Simulation summary

* Si(110) with an adlayer of H, band of the Si-H stretch of SiH bonded to three Si (2 modes per cell) at the reacting site before the step H* + H* → H2(g) (at two bonded surface atoms (Si-H and Si-H)), 1.3 nm² cell: DFT-PBEsol (remark: not checked against measurements; rough, from few k-points) per-cell infrared absorption intensity summed over x and y in the surface plane 130 km/mol
* hydroxylated α-Al₂O₃(0001) (15.3 bridging OH/nm²), band of the bend of OH bonded to Hf (mixed with the bend of OH bonded to two Al; one mode per cell) at the reacting site after the step O-HfCl3* + H2O → O-HfCl2(OH)* + HCl (earlier: HfCl4 binds at O-H and loses Cl as HCl), 1.4 nm² cell: rev-vdW-DF2 (remark: not checked against measurements; the product may have lower forms; less sure, as it couples to atoms that were held) absolute IR intensity A per cell (E-field perpendicular to the surface) 0.5 km/mol
* SiO₂ (amorphous, surface OH: 4.1 nm⁻²), band of the Si-O stretch of O bonded to Hf and Si (mixed with the symmetric Hf-O stretch of O bonded to Hf and Si; motion of the slab's own bonds; the higher in wavenumber of 2 such; one mode per cell) at the reacting site before the step O-H* + (O)2HfCl2* → (O)3HfCl* + HCl (earlier: HfCl4 binds at O-H and loses Cl as HCl, then the grafted group loses Cl as HCl to another O-H), 1.5 nm² cell: r2SCAN+rVV10 (remark: not checked against measurements; one small patch, and a learned potential made the glass) absolute IR intensity A per cell (E-field perpendicular to the surface) 410 km/mol
* β-Si3N4(0001) with 6.0 Cl and 6.0 NH per nm², band of the N-H stretch of weakly hydrogen-bonded NH bonded to two Si (9 modes per cell), 1.5 nm² cell: rev-vdW-DF2 (remark: not checked against measurements) absolute IR intensity A per cell (E-field perpendicular to the surface) 86 km/mol
* (-111) facet of monoclinic HfO₂ hydroxylated to 2.3 terminal and 2.3 bridging OH sites per nm², band of the bend of OH bonded to Hf (the higher in wavenumber of 2 such; one mode per cell) at the reacting site after the step O-H* + HfI4 → O-HfI3* + HI, 1.3 nm² cell: r2SCAN+rVV10 (remark: not checked against measurements; the product may have lower forms) absolute IR intensity A per cell (E-field perpendicular to the surface) 0.7 km/mol
* AlN(0001) covered by 3/4 ML NH₂ + 1/4 ML NH₃ at Al atop sites, band of the umbrella of NH3 bonded to Al (3 modes per cell), 1.0 nm² cell: rev-vdW-DF2 (remark: not checked against measurements; the slab has an unscreened polarization field) absolute IR intensity A per cell (E-field perpendicular to the surface) 89 km/mol
* otherwise H-terminated Ge(110), band of the Ge-H stretch of GeH bonded to four Ge (one mode per cell) at the reacting site after the step GeH3* → GeH* + H2(g) (at two bonded surface atoms (Ge-GeH3 and Ge-H)), 1.4 nm² cell: rev-vdW-DF2 (remark: not checked against measurements; the product may have lower forms) absolute IR intensity A per cell (E-field perpendicular to the surface) 4.3 km/mol